Computed values

compound & symmetry & system & method & remark & result \\
\hline
amorphous InGaZnO_x (In/Ga/Zn molar ratio 1/4/1) & - & O atom (bonded to 1 In and 2 Ga at 1.83 to 2.14 Å) (the 2nd highest in coupling of 3 such), defect-free, melt-quenched sample 2 & r2SCAN with semicore states & such values missed their lab check; a learned potential made the glass & quadrupole coupling C_Q of ¹⁷O 6.26 MHz \\
amorphous InGaZnO_x (In/Ga/Zn molar ratio 1/2/1) & - & Ga atom (neighbours O at 1.83, 1.85 and 1.89 Å; H at 1.61 Å; nearest metal Ga at 2.98 Å; 1.61 Å from the defect) at an O vacancy holding one H (charge +1; as H on metal; the missing O was bonded to 1 In, 2 Ga and 1 Zn; nearest metals Ga at 1.8 Å, In at 2.0 Å, Ga at 2.5 Å, Zn at 2.6 Å and Ga at 3.7 Å) & DFT-r2SCAN & such values missed their lab check; a learned potential made the glass & quadrupole coupling C_Q of ⁷¹Ga 16.5 MHz; field-gradient asymmetry η 0.16 \\
clean α-Al₂O₃(0001) & - & Cl atom (in Cl2Hf; bonded to Hf, and to Al of the surface; one of 2 alike) of the adsorbed product of the step HfCl3* → HfCl2* + Cl* (earlier: HfCl4 dissociates at its bond to Cl), adsorbed at an areal density of 0.73/nm² & PBEsol ΔSCF on r2SCAN+rVV10 geometries & not checked against measurements; the product may have lower forms & core-level Cl 2p3/2 binding-energy shift (relative to Cl bonded to Hf in gaseous HfCl4) -1.00 eV \\
Mo & Im3̄m, no. 229 & hop of a single Ga impurity into an adjacent Mo vacancy, jump vector (0.5, 0.5, 0.5) in fractional coordinates, jump length 2.73 Å & PBEsol + a wind-force scattering model & the same calculation in r2SCAN missed its lab check; its sign is often wrong in transition metals & electron-wind coefficient K, the wind's effective charge times the resistivity (negative if pushed along the electron flow) (current along the jump) 39 μΩ cm \\
process SiF₂Br₂(g) + e⁻ → SiF₂Br(g) + Br⁺(g) + 2e⁻ & - & - & r2SCAN-D4//ωB97X-D3(BJ) & not checked against measurements & thermochemical threshold energy at 0 K 15.82 eV \\
Al–N bond cleavage in Al(OH)₂(H₂O)-NHAl(OH)₂(H₂O) (a cluster model of AlN) by H₂SO₄ in aqueous solution & - & explicit solvation by 3 extra waters, 1 molar etchant in preassociated form, bond from metal to entering group formed first & PBE0-D3(BJ)/SMD//B3LYP-D4 & this method missed its lab check; the metal has fewer neighbors than in many solids, so may react far more easily than its film; the metal may hold too few waters; ωB97M-V's barriers on metals are below measured ones; forms with a further bridge, which can be much lower, were left out & Gibbs energy barrier at 25 °C (largest rise from the reactants or any minimum reached first) 79.8 kJ/mol; log10 of the Eyring rate per bond in s⁻¹ (25 °C, 1 mol/L of preassociated etchant) -1.2 \\
the reaction SiHF* → SiH* + F* on Si-terminated tetragonal MoSi2(112) & - & - & r2SCAN+rVV10//rev-vdW-DF2 & not checked against measurements; the surface itself rearranges & reaction energy (each species adsorbed separately) -0.40 eV \\
reaction Ru(CH3)Cp(CO)2* → Ru(CH2)Cp(CO)2* + H* on Ru(0001) & - & - & RPBE//rev-vdW-DF2 & it probably has a faster way to split & activation barrier from the adsorbed reactant 0.40 eV; energy of the transition state relative to the gas-phase reactant -0.02 eV \\